DFT results

RbZnP (P6₃/mmc); PET-OMat-S (machine-learned potential); energy of formation: -0.43 eV/atom
Fr₂MgZnI₆ (P3̄m1); PET-MAD-S 1.6+D3(BJ) (machine-learned potential); energy of formation: -1.52 eV/atom
Sb₄Se₄BrCl₃ (P3m1); PET-OMat-S+D3(BJ) (machine-learned potential); energy of formation: -0.62 eV/atom
ordered Ta₀.₇₅Nb₀.₂₅As (C2); hybrid DFT (HSE06); energy of formation: -0.77 eV/atom
Au₅Al₃ (P4/mmm); PET-OMat-S (machine-learned potential); energy of formation: -0.28 eV/atom
SrCaCu₄Si₄ (Cmmm); DFT-PBEsol; energy of formation: -0.42 eV/atom
ordered HgS₀.₇₅Se₀.₂₅ (P3m1); DFT (r2SCAN); energy of formation: -0.23 eV/atom
AlGa₃P₂N₂ (I4/mmm); DFT-PBEsol; energy of formation: 0.14 eV/atom
YAuSi (P6₃mc); rSCAN; energy of formation: -0.92 eV/atom
NbPt₃ (P6₃/mmc); DFT-PBEsol; energy of formation: -0.67 eV/atom
Au₂InSn₂Sb (P4̄m2); vdW-DF-cx (remark: doubtful: it includes the strain energy of another functional's geometry); energy of formation: -0.10 eV/atom
CaAu₂Sn₂ (P2₁/m); DFT-PBEsol; energy of formation: -0.52 eV/atom
LiAuH₂ (R3̄m); mBEEF; energy of formation: -0.28 eV/atom
Nb2W2CN (I-4m2); TPSS (remark: doubtful: it includes the strain energy of another functional's geometry); energy of formation: -0.44 eV/atom
zinc-blende Si₀.₅Ge₀.₅; PET-MAD-S 1.6 (machine-learned potential); energy of formation: 0.01 eV/atom
Cd₄HgS₂Se₃ (R3m); vdW-DF2; energy of formation: -0.54 eV/atom
Y₂Ni₂GeSi (P6̄m2); PET-OMat-S (machine-learned potential); energy of formation: -0.78 eV/atom
GaB₂N₂P (I4̄m2); DFT-PBEsol; energy of formation: -0.40 eV/atom
YRhPtPd (Pmmm); DFT (LDA); energy of formation: -0.76 eV/atom
MnFeB₂ (Amm2); RPA@PBEsol (remark: doubtful: it includes the strain energy of another functional's geometry); energy of formation: -0.39 eV/atom
ZrPt2S2Se4 (P3m1); r2SCAN+rVV10 (remark: doubtful: it includes the strain energy of another functional's geometry); energy of formation: -0.87 eV/atom
TaTiCN (Pmm2); DFT (LDA); energy of formation: -0.90 eV/atom
BAl₅N₄P₂ (P3m1); PET-MAD-S 1.6 (machine-learned potential); energy of formation: -1.07 eV/atom
SrPt₂Hg₃ (P6/mmm); SevenNet-l3i5 (machine-learned potential); energy of formation: -0.34 eV/atom
Ca₃SnS₄ (P4/mmm); hybrid DFT (HSE06); energy of formation: -1.83 eV/atom
V₂TaSn (Cmcm); MACE-MPA-0 (machine-learned potential); energy of formation: -0.06 eV/atom
InB₃As₂Sb₂ (P4̄m2); hybrid DFT (HSE06); energy of formation: 0.22 eV/atom
BaZn₂GaSn (I4mm); hybrid DFT (HSE06); energy of formation: -0.42 eV/atom
MgAl₅ (P6̄m2); hybrid DFT (HSE06); energy of formation: 0.06 eV/atom
ZnIn2SnP4 (I-42m); DFT (r2SCAN); energy of formation: -0.32 eV/atom
LiSr₂NTe (P4/mmm); DFT-PBEsol; energy of formation: -1.06 eV/atom
Hg₂Pb₂TeSe₃ (Fmm2); DFT (r2SCAN); energy of formation: -0.28 eV/atom